DFT results

According to r²SCAN+rVV10, the reaction Si-O + NH3 → Si-NH2 + H-O of one molecule with one Si-O bond in La2Si2O7 glass (at one 1.62 Å bond picked for a low transition state, with the attacked Si bonded to 4 O, and the leaving O to 1 Si and 2 La at angles of 85° and 125° to the bond) (remark: not checked against measurements; a learned potential made the glass; other bonds change too; the search is unsure in glasses with a metal) has a relative energy ΔE of the reactant complex (free gas + empty glass = 0) of -1.14 eV.
At the r²SCAN+rVV10 level, the reaction Si-O + H2 → Si-H + H-O of one molecule with one Si-O bond in amorphous ZrSiO4 (at one 1.61 Å bond picked for a low transition state, with the attacked Si bonded to 4 O, and the leaving O to 1 Si and 1 Zr at an angle of 126° to the bond) (remark: not checked against measurements; a learned potential made the glass; the search is unsure in glasses with a metal) shows a relative energy ΔE of the reactant complex (free gas + empty glass = 0) of -0.02 eV.
At the r²SCAN+rVV10 level, the reaction Si-Si + H2S → Si-SH + H-Si of one molecule with one Si-Si bond in hydrogenated amorphous silicon, with 10% H (modelled as H12Si108) (at one 2.35 Å bond picked for a low transition state, with the attacked Si bonded to 4 Si, and the leaving Si to 4 Si at angles of 99°, 104° and 119° to the bond) (remark: not checked against measurements; a learned potential made the glass; some cells of the glass have a lower form) shows a relative energy ΔE of the reactant complex (free gas + empty glass = 0) of -0.33 eV.
At the r²SCAN+rVV10 level, the reaction Si-C + H2S → Si-SH + H-C of one molecule with one Si-C bond in Si32C16O48H32 model of organosilicate glass (SiCOH) in which one bridge in four is CH2 (at one 1.9 Å bond picked for a low product, with the attacked Si bonded to 1 O and 3 C, and the leaving C to 2 H and 2 Si at angles of 108°, 109° and 117° to the bond) (remark: not checked against measurements; the glass is a bond-switching model) shows a relative energy ΔE of the reactant complex (free gas + empty glass = 0) of -0.14 eV.
According to PBE0-D3(BJ) on r²SCAN+rVV10 geometries, the reaction Ta-O + H2S → Ta-SH + H-O of one molecule with one Ta-O bond in Ta2O5 glass (at one 2.01 Å bond picked for a low transition state, with the attacked Ta bonded to 5 O, and the leaving O to 3 Ta at angles of 100° and 141° to the bond) (remark: not checked against measurements; a learned potential made the glass; the search is unsure in glasses with a metal) has a relative energy ΔE of the reactant complex (free gas + empty glass = 0) of -0.09 eV.
According to PBE0-D3(BJ) on r²SCAN+rVV10 geometries, the reaction Sn-O + CH3OH → Sn-OCH3 + H-O of one molecule with one Sn-O bond in SnO2 glass (at one 1.93 Å bond picked for a low transition state, with the attacked Sn bonded to 5 O, and the leaving O to 2 Sn at an angle of 141° to the bond) (remark: not checked against measurements; a learned potential made the glass; other bonds change too; the search is unsure in glasses with a metal) has a relative energy ΔE of the reactant complex (free gas + empty glass = 0) of 0.56 eV.
At the r²SCAN on r²SCAN+rVV10 geometries level, the reaction Si-O + H2 → Si-H + H-O of one molecule with one Si-O bond in Si4O5N2 glass (at one 1.65 Å bond picked for a low transition state and for a low product, with the attacked Si bonded to 2 O and 2 N, and the leaving O to 2 Si at an angle of 91° to the bond) (remark: not checked against measurements; a learned potential made the glass) shows a relative energy ΔE of the reactant complex (free gas + empty glass = 0) of 0.63 eV.
At the r²SCAN on r²SCAN+rVV10 geometries level, the reaction Si-OH + H2S → Si-SH + H2O of one molecule with one Si-OH bond in SiO2 (amorphous, Si:OH = 6:1, model formula Si36O75H6) (at one 1.61 Å bond picked for a low transition state, with the attacked Si bonded to 4 O, and the leaving O to 1 H and 1 Si at an angle of 119° to the bond) (remark: not checked against measurements; the glass is a bond-switching model) shows a relative energy ΔE of the reactant complex (free gas + empty glass = 0) of -0.18 eV.
According to rev-vdW-DF2 on r²SCAN+rVV10 geometries, the reaction Mg-O + HF → Mg-F + H-O of one molecule with one Mg-O bond in MgAl2O4 glass (at one 2.01 Å bond picked for a low transition state, with the attacked Mg bonded to 5 O, and the leaving O to 2 Al and 1 Mg at angles of 98° and 151° to the bond) (remark: not checked against measurements; a learned potential made the glass; other bonds change too; the search is unsure in glasses with a metal) has a relative energy ΔE of the reactant complex (free gas + empty glass = 0) of -0.48 eV.
At the r²SCAN+rVV10 level, the reaction Si-O + HCl → Si-Cl + H-O of one molecule with one Si-O bond in Al2SiO5 glass (at one 1.57 Å bond picked for a low transition state, with the attacked Si bonded to 4 O, and the leaving O to 1 Si and 1 Al at an angle of 134° to the bond) (remark: not checked against measurements; a learned potential made the glass; other bonds change too; the search is unsure in glasses with a metal; includes a lasting rearrangement of the glass) shows a relative energy ΔE of the reactant complex (free gas + empty glass = 0) of 0.27 eV.
At the r²SCAN on r²SCAN+rVV10 geometries level, the reaction Y-O + NH3 → Y-NH2 + H-O of one molecule with one Y-O bond in Y2O3 glass (at one 2.21 Å bond picked as typical, with the attacked Y bonded to 6 O, and the leaving O to 4 Y at angles of 94°, 106° and 132° to the bond) (remark: not checked against measurements; a learned potential made the glass; other bonds change too; the search is unsure in glasses with a metal; includes a lasting rearrangement of the glass) shows a relative energy ΔE of the reactant complex (free gas + empty glass = 0) of 1.15 eV.
According to rev-vdW-DF2 on r²SCAN+rVV10 geometries, the reaction Si-H + NH3 → Si-NH2 + H2 of one molecule with one Si-H bond in hydrogenated silicon-rich silicon nitride (SRN, a-SiN:H, H atomic fraction 13%) represented by Si52N56H16 (at one 1.49 Å bond picked for a low product, with the attacked Si bonded to 1 H, 2 N and 1 Si, and the leaving H to 1 Si) (remark: not checked against measurements; the glass is a bond-switching model) has a relative energy ΔE of the reactant complex (free gas + empty glass = 0) of -0.44 eV.
At the PBE0-D3(BJ) on r²SCAN+rVV10 geometries level, the reaction B-O + CH3OH → B-OCH3 + H-O of one molecule with one B-O bond in borophosphosilicate glass (Si28B6P4O75, B:P:Si = 3:2:14) (at one 1.38 Å bond picked for a low transition state, with the attacked B bonded to 3 O, and the leaving O to 1 B and 1 Si at an angle of 127° to the bond) (remark: not checked against measurements; the glass is a bond-switching model) shows a relative energy ΔE of the reactant complex (free gas + empty glass = 0) of -0.58 eV.
According to PBE0-D3(BJ) on r²SCAN+rVV10 geometries, the reaction Si-O + H2 → Si-H + H-O of one molecule with one Si-O bond in Zn2SiO4 glass (at one 1.6 Å bond picked as typical, with the attacked Si bonded to 4 O, and the leaving O to 1 Si and 2 Zn at angles of 96° and 149° to the bond) (remark: not checked against measurements; a learned potential made the glass; the search is unsure in glasses with a metal) has a relative energy ΔE of the reactant complex (free gas + empty glass = 0) of 0.08 eV.
At the rev-vdW-DF2 on r²SCAN+rVV10 geometries level, the reaction Si-O + HCl → Si-Cl + H-O of one molecule with one Si-O bond in Si30B8O72 model of borosilicate glass with four B for every 15 Si (at one 1.63 Å bond picked for a low product, with the attacked Si bonded to 4 O, and the leaving O to 1 B and 1 Si at an angle of 137° to the bond) (remark: not checked against measurements; the glass is a bond-switching model) shows a relative energy ΔE of the reactant complex (free gas + empty glass = 0) of 0.70 eV.
According to r²SCAN on r²SCAN+rVV10 geometries, the reaction Hf-O + H2S → Hf-SH + H-O of one molecule with one Hf-O bond in amorphous HfSiO4 (at one 2.09 Å bond picked for a low transition state, with the attacked Hf bonded to 6 O, and the leaving O to 3 Hf at angles of 97° and 151° to the bond) (remark: not checked against measurements; a learned potential made the glass; the search is unsure in glasses with a metal) has a relative energy ΔE of the reactant complex (free gas + empty glass = 0) of -0.66 eV.
At the rev-vdW-DF2 on r²SCAN+rVV10 geometries level, the reaction Si-N + HBr → Si-Br + H-N of one molecule with one Si-N bond in Hf2Si2O5N2 glass (at one 1.75 Å bond picked for a low transition state and as typical, with the attacked Si bonded to 2 O and 2 N, and the leaving N to 3 Si at angles of 110° and 120° to the bond) (remark: not checked against measurements; a learned potential made the glass; other bonds change too; the search is unsure in glasses with a metal) shows a relative energy ΔE of the reactant complex (free gas + empty glass = 0) of 1.51 eV.
According to rev-vdW-DF2 on r²SCAN+rVV10 geometries, the reaction Si-H + H2 → Si-H + H2 of one molecule with one Si-H bond in amorphous Si46N32C26H28 (SiCN:H, [H] = 21 at.%) (at one 1.49 Å bond picked as typical, with the attacked Si bonded to 1 H, 1 N and 2 C, and the leaving H to 1 Si) (remark: not checked against measurements; the glass is a bond-switching model; this glass's gap and easiest reactions may be those of defects) has a relative energy ΔE of the reactant complex (free gas + empty glass = 0) of 0.17 eV.
At the PBE0-D3(BJ) on r²SCAN+rVV10 geometries level, the reaction B-N + HCl → B-Cl + H-N of one molecule with one B-N bond in amorphous sp²-bonded BN (at one 1.45 Å bond picked for a low transition state, with the attacked B bonded to 3 N, and the leaving N to 3 B at angles of 112° and 115° to the bond) (remark: not checked against measurements; the glass is a bond-switching model) shows a relative energy ΔE of the reactant complex (free gas + empty glass = 0) of -0.41 eV.